With GGA-PBE, we obtain for As1 Cl6 K2 Na1 in Fm-3m, No. 225 (4 GPa) a volume of 24.9 Å³ per atom.
Calculations on Ga4 S1 Se1 Te2 in P3m1, No. 156 with PBEsol+D3(BJ) yield a calculated band gap of 0.43 eV.
With PET-OMAD-S (machine-learned potential), we obtain for Os4 Sb12 Y1 in Im-3, No. 204 a bulk modulus of 97 GPa.
Calculations on HZO in P-4m2, No. 115 ((001) biaxial strain, ε∥ = -3%, ε⊥ = 0) with RPBE yield a calculated band gap of 4.53 eV.